compound, space group, case, method, result
In5AlN6, P3m1, -, PET-OMat-S (machine-learned potential), average volume per atom 15.2 A^3/atom
LiGaMo2O8, P-1, -3.6% biaxial strain in the (010) plane, DFT-PBEsol, low-frequency dielectric constant 11.2
W2SSe3, -, two-dimensional (2D) nanosheet, DFT-PBEsol, calculated Eg 1.69 eV
BiRuFe2O6, R3, -, SevenNet-0 (machine-learned potential), lowest optical-branch frequency at the BZ center (negative for an imaginary mode) 101.1 cm-1